Calculated properties

As2 Se3, free-standing 2D crystal / HSEsol / ionisation energy: 5.7 eV